First-principles data

compound	space group	system	functional	remark	total spin magnetic moment of the cell [μ_B]	maximum atom-resolved spin moment [μ_B]
MnSnO3	R3c	Bi substituting for Sn, 1 in 8	DFT-HSE06	-	1	4.142
Cs2NiO2	I4/mmm	Li substituting for Ni, 1 in 5	DFT-PBEsol	-	7	1.132
cubic perovskite CsMgF3	-	substitutional indium on the magnesium site (In_Mg), In doping level: 25%	DFT-PBE	-	0.977	0.464
trigonal ordered MoSe1.5Te0.5	P3m1, trigonal	substitutional nitrogen on the selenium site (N_Se) (site 3 of 3), -1.5% (0001) epitaxial strain, dopant fraction 1/12	PBE+D3(BJ)	doubtful	0.106	0.011
In3GaP4	R3m	neutral In-on-P antisite (site 2 of 4), 32-atom cell	DFT-PBEsol	doubtful	0.214	0.029
trigonal ordered Si0.5Ge0.5	P3m1, trigonal	neutral silicon vacancy defect (Vac_Si), 36-site supercell	DFT-r2SCAN	doubtful: the moment doesn't fit the electron count, so bands are partly filled on this k-mesh	0.500	0.136
Mg2SnSiN4	I-4	neutral N interstitial, 32-atom cell	DFT (LDA)	-	1	0.353
rhombohedral ordered MgSn0.5Ge0.5O3	R3, rhombohedral	neutral tin vacancy defect (Vac_Sn), 40-site supercell	DFT-r2SCAN	-	4	0.622
orthorhombic ordered Hf0.5Ti0.5O2	P21212, orthorhombic	neutral hafnium vacancy defect (Vac_Hf), 24-site supercell	SCAN	-	4	0.642
hexagonal KO	P-62m, hexagonal	substitutional chlorine on the oxygen site (Cl_O) (site 1 of 2), site fraction 1/18	DFT (LDA)	-	1	0.170
rutile-type ZrO2	P42/mnm, tetragonal	substitutional nitrogen on the oxygen site (N_O), site fraction 1/16	DFT-PBEsol	-	1	0.586
trigonal In5AlN6	P3m1, trigonal	neutral indium vacancy defect (Vac_In) (site 2 of 5), 36-site supercell	DFT-PBE	-	3	0.500
rhombohedral ordered Ge0.5Si2.5N4	R-3m, rhombohedral	substitutional carbon on the nitrogen site (C_N) (next to 4 Si), site fraction 1/16	DFT-PBEsol	doubtful	0.121	0.038
w-BN	-	substitutional carbon on the nitrogen site (C_N), C doping level: 4.17%	DFT-PBEsol	doubtful	0.310	0.048
trigonal MgZn2Te3	P3m1, trigonal	substitutional phosphorus on the tellurium site (P_Te) (next to 1 Mg and 3 Zn), P doping level: 8.33%	DFT-PBEsol	doubtful	0.410	0.041
tetragonal ordered Na0.5Li0.5Ba0.75Sr0.25H3	P-4m2, tetragonal	substitutional mercury on the lithium site (Hg_Li), site fraction 1/4	DFT-PBE	doubtful	0.268	0.014